Simulation summary

## Al2Ba3P4 (C2/c, No. 15)
HSE results
computed band gap: 1.76 eV

## Ag2Cl9Rb3U (C2/m, No. 12)
HSE results
computed band gap: 2.09 eV

## CrCs2Cu2Te4 (C2/m, No. 12)
r2SCAN+rVV10 results
computed band gap: 0.00 eV

## Cu2O2Tl (Imma, No. 74)
HSE results
computed band gap: 2.10 eV